Computed values

clean (110) surface of tantalum, surface Ta atom (bonded to H and 10 Ta, and to C and Si of the adsorbate; 0.2 Å above the adsorbate-free surface's top heavy atom; one of 2 alike) beside reacted SiMe3Cl (split into C3H9Si (on Ta) and Cl (on Ta)), surface coverage 0.81 nm⁻²; PBEsol ΔSCF on r2SCAN+rVV10 geometries (remark: its lab check passed, but had no case like this; other products may be lower); E_B(Ta 4f7/2) (E_F = 0, calibrated to one experimental line): 22.07 eV; ΔBE(Ta 4f7/2) vs. the substrate peak: 0.50 eV
bare cubic TaN(100), distorted, surface Ta atom (bonded to 5 N, and to I of the adsorbate; 0.6 Å below the adsorbate-free surface's top heavy atom; one of 4 alike) beside reacted SiI4 (split into I2Si (on Ta) and 2 × I (on Ta)), coverage 0.65 per nm²; PBEsol ΔSCF on r2SCAN+rVV10 geometries (remark: its lab check passed, but had no case like this; the thin slab distorts; the surface is metastable, as it has a lower form; the slab is probably too thin, so it may be 0.4 eV off; its calibration, in a metal, may not carry over; other products may be lower); E_B(Ta 4f7/2) (E_F = 0, calibrated to one experimental line): 23.78 eV